Simulation summary

- Ru(0001)-(2×2) with 0.25 ML of O in hcp sites, surface O atom (bonded to 3 Ru, and to W of the adsorbate; 0.1 Å above the adsorbate-free surface's top heavy atom) beside intact adsorbed WCl5, at a coverage of 0.99/nm²: r2SCAN+rVV10 minimum bond distance r_min(O–Ru) 2.02 Å, length of the longest oxygen–ruthenium bond 2.07 Å, O(surface)-W(adsorbate) bond distance 2.01 Å